According to r2SCAN-D4//ωB97X-D3(BJ), vapor-phase RhBr(CO) splitting into neutral RhBr and CO fragments (remark: not checked against measurements) has a bond strength (BDE, 0 K) of 2.28 eV.
According to LAK on r2SCAN geometries, a Zn atom (bonded to 4 O at 1.89 to 2.10 Å) in amorphous indium gallium zinc oxide with an atomic ratio of In:Ga:Zn = 5:1:3 (sample 4, generated by quenching, no defect introduced) (remark: such values missed their lab check; a learned potential made the glass) has a ⁶⁷Zn quadrupolar coupling constant C_Q of -26.9 MHz.
According to r2SCAN-D4//ωB97X-D3(BJ), the gas-phase dissociation Al(tBu)Cl2 → Al(tBu)Cl + Cl (remark: not checked against measurements) has a bond strength (BDE, 0 K) of 4.96 eV.
According to r2SCAN+rVV10, a freestanding (010)-oriented monoclinic ZrO2 (P21/c) thin film with a thickness of 3 cation layers (uncovered surfaces) (remark: not checked against measurements; it may have no barrier to the lower form; only metastable) has a bond length averaged over cation layer 1 as counted from each of the two surfaces of 2.065 Å and a bond length averaged over cation layer 2 as counted from each of the two surfaces of 2.165 Å.
According to transition-state theory on optB88-vdW//r2SCAN+rVV10, the reaction MoCl5 → MoCl4* + Cl* on amorphous SiO2 with 4.1 OH/nm² (supercell area 1.45 nm², p_gas = 10 Pa) (remark: r2SCAN+rVV10 missed its lab check on sticking probabilities; one patch of a glass that a learned potential made; the slab has a lower form; with estimated vibrations) has a log10 of the net rate per site in s⁻¹ at 150 °C, for this reaction in the absence of competing ones of -22.9, a log10 of the net rate per site in s⁻¹ at 250 °C, for this reaction in the absence of competing ones of -18.6, a log10 of the net rate per site in s⁻¹ at 350 °C, for this reaction in the absence of competing ones of -15.7 and a log10 of the net rate per site in s⁻¹ at 450 °C, for this reaction in the absence of competing ones of -13.6.
At the DFT (PBEsol) level, Pca2₁ HfO2 with 25% Ce on the cation sites (zero stress, single Hf24Ce8O64 SQS cell, homogeneous polarization switching with polar and spacer layers interchanged) (remark: not checked against measurements) shows a ferroelectric switching barrier of 24.3 meV per formula unit, an energy difference between the reversed and initial states at fixed dopant positions of 13.1 meV per formula unit and a switched charge density along c divided by two (Ps) of 40.4 μC/cm2.
According to harmonic transition-state theory on optB88-vdW//rev-vdW-DF2, the reaction AlI3* + NiCl2* → AlClI3* + NiCl* on the Al/Ni-terminated NiAl(110) surface (remark: the same calculation in rev-vdW-DF2 missed its lab check on barriers; close to its periodic image, so may depend on the cell's size; only an estimate, as no saddle converged; further bonds break past the saddle) has a log10(kf/s⁻¹) at 200 °C, per site at unit coverages of 7.7, a log10(kf/s⁻¹) at 300 °C, per site at unit coverages of 8.5 and a log10(kf/s⁻¹) at 400 °C, per site at unit coverages of 9.0.
At the PBE0-D3(BJ) level, the gas-phase reaction CdEt2 → CdEt + Et (remark: the same calculation in ωB97M-V missed its lab check) shows a bond dissociation enthalpy (BDE) at 298 K of 214.9 kJ/mol and a reaction entropy ΔSr (298 K, 1 bar) of 180 J/(mol K).
According to LAK on r2SCAN geometries, a Zn atom (neighbours O at 1.99, 2.01, 2.03 and 2.10 Å; H at 1.86 Å; nearest metal Ga at 2.81 Å; 1.86 Å from the defect) at interstitial H (charge 0; as H on metal; nearest metals Zn at 1.9 Å, Zn at 1.9 Å, In at 2.8 Å, In at 3.0 Å and Ga at 3.2 Å) in amorphous indium gallium zinc oxide with an atomic ratio of In:Ga:Zn = 2:3:1 (remark: a learned potential made the glass; this form is never the stable one in HSE06) has a s-like net spin within the atom's PAW radius of -0.006 electrons, a p component of the local spin magnetization in the PAW sphere of 0.008 electrons and a d-projected spin population within the atomic PAW sphere of 0.059 electrons.
At the r2SCAN+rVV10 level, Si(OEt)4 adsorbed on bare C54-TiSi2(001) (coverage 0.64 per nm², intact) (remark: the thin slab distorts; the surface is metastable, as it has a lower form) shows a distortion energy of the surface on adsorption of 0.41 eV, a distortion energy of the adsorbate, E_dist,ads of 4.50 eV, an interaction energy between the deformed adsorbate and the deformed surface of -6.85 eV and a nonlocal correlation contribution to the adsorption energy (dispersion) of -0.86 eV.
At the LAK on r2SCAN geometries level, an O atom (bonded to 4 Zn; 3.41 Å from the defect) at an O vacancy (charge +2; the missing O was bonded to 2 In and 2 Zn; nearest metals Zn at 2.0 Å, Zn at 2.4 Å, In at 2.4 Å, In at 2.7 Å and Zn at 3.0 Å) in amorphous indium gallium zinc oxide with an atomic ratio of In:Ga:Zn = 5:1:6 (remark: such values missed their lab check; a learned potential made the glass) shows a C_Q (e²qQ/h) of ¹⁷O of 1.54 MHz.
At the one-shot HSE06 on r2SCAN+rVV10 orbitals and geometries level, a freestanding (-111)-oriented monoclinic HfO2 (P21/c) thin film with a thickness of 5 cation layers (uncovered surfaces, 2×1 periodic cell) (remark: this method missed its lab check; the k-mesh can miss a band edge) shows an IP (bulk VBM, average of both sides) of 8.02 eV.
At the PBE0-D3(BJ)/SMD//B3LYP-D4 level, the aqueous cleavage of the In-P bond of In(OH)2(H2O)-PH2 (a cluster model of InP) by water (2 further explicit waters, in pure water, hydrolysis) (remark: this method missed its lab check; the change with temperature is unreliable; the metal has fewer neighbors than in many solids, so may react far more easily than its film; the metal may hold too few waters; ωB97M-V's barriers on metals are below measured ones) shows a lg(k/s⁻¹) per bond from Eyring theory in pure H2O at 80 °C of 0.5 and a lg(k/s⁻¹) per bond from Eyring theory in pure H2O at 160 °C of 1.0.
According to LAK ΔSCF on r2SCAN geometries, a Zn atom (neighbours O at 1.87, 1.95 and 1.96 Å; nearest metal Ga at 3.10 Å) in amorphous InGaZnO4 of low density (5.24 g/cm³) (defect-free, quenched sample 3) (remark: not checked against measurements; a learned potential made the glass) has a Zn 2p core-level binding energy shift relative to the Zn average in the defect-free film of 0.83 eV.
According to ωB97M-V/SMD//B3LYP-D4 with no outer waters, Fe(C2H3O2)2(H2O)4⁺ (aq) (octahedral, sextet, ligand bound by 2 carboxyl O; ligand, in any protonation state: acetate) has a HOMO eigenvalue of -10.693 eV, a LUMO eigenvalue (state may have diffuse character) of -1.700 eV, a gas-to-solution transfer energy (continuum solvent model) of -320.6 kJ/mol and a dipole moment (origin at the center of mass) of 10.89 D.
At the optB88-vdW on rev-vdW-DF2 geometries level, an ordered monolayer of the alkyne C8H6 (R-C≡CH → RCC* + ½ H2, R = phenyl) on bare W(110) surface (grafting density 4.72 molecules/nm², 2 per simulation cell) (remark: not checked against measurements; noisy by about 0.05 eV) shows a φ (uncoated substrate) of 5.05 eV.
At the ωB97M-V//ωB97X-D3(BJ) level, the unimolecular decomposition SO2Br2⁻ → O⁻ + SOBr2 in vacuum (remark: not checked against measurements) shows a dissociation energy at 0 K of 5.62 eV.
According to PBEsol on r2SCAN geometries, an Al atom inserted into amorphous Na2Si2O5 (charge state q = 0, arithmetic mean over cells) (remark: not checked against measurements; a learned potential made the glass; charge or spin leaves the guest in some cells; a saddle is unconfirmed; a lower path may be missing) has an energy barrier to migrate 10 Å from the most stable site of 3.67 eV.
According to rev-vdW-DF2, SiH(ads) on Ir(211) (in-plane cell area 1.09 nm²) (remark: lies above a mixture of thinner and denser layers in rev-vdW-DF2) has a mean reaction energy per adsorbate for forming the adlayer from SiH4(g) and H2(g), at 12.8 nm⁻² of -1.55 eV.
At the transition-state theory on r2SCAN+rVV10 level, the reaction Hf(NMe2)4 → C8H23HfN4* + H* (by C-H scission; Hf(NMe2)4 = tetrakis(dimethylamido)hafnium) at a full inhibitor layer of methanesulfonic acid (bound by MeSO3H → CH3SO3* + ½ H2; 5.7 per nm²) on bare Ru(0001) (1.57 nm² cell, gas at 10 Pa) (remark: not checked against measurements; a product has no bond to the surface, and might desorb; an inhibitor lifts off the surface, over an unknown barrier; assumes that the H is carried off; includes a rearrangement of the surface; the inhibitors move aside, over an unknown barrier; with estimated vibrations) shows a log10 of the net rate per site in s⁻¹ at 150 °C, for this reaction in the absence of competing ones of -7.7, a log10 of the net rate per site in s⁻¹ at 250 °C, for this reaction in the absence of competing ones of -7.5 and a log10 of the net rate per site in s⁻¹ at 350 °C, for this reaction in the absence of competing ones of -7.4.
According to B3LYP-D4/C-PCM, aqueous Ge(OH)2F-SiH3 (before any attack on the bond shown by the dash) has a length of the Ge–Si bond to the leaving group of 2.399 Å.
According to r2SCAN on HSE06 geometries, interstitial C in zinc-blende SiGe [F-43m] (an ordered alloy, charge +1, spin 1/2, about C2v symmetry, nucleus: Si with 4 Ge at 2.33 to 2.41 Å, 3.49 Å from the atom with the most spin, mean of 2 alike) (remark: sensitive to the k-mesh) has a Voronoi spin population of the atom of 0.033 electrons.
At the r2SCAN on HSE06 geometries level, interstitial N in 4H-SiC [P63mc] (4H polytype, charge +2, spin 1/2, about Cs symmetry, nucleus: N with 1 C at 1.27 Å and 2 Si at 1.84 Å, part of the defect and with the most spin) shows a ¹⁴N nuclear quadrupole coupling constant of 1.80 MHz and a Voronoi spin population of the atom of 0.447 electrons.
According to r2SCAN+rVV10 on rescaled rev-vdW-DF2 geometries, substitutional Cu at a site 4.6 Å below the Mo(100) surface (remark: the same calculation in rev-vdW-DF2 missed its lab check on pure metals) has a substitutional formation energy E_form (Cu supplied by solid copper, Mo removed to solid molybdenum) of 1.40 eV.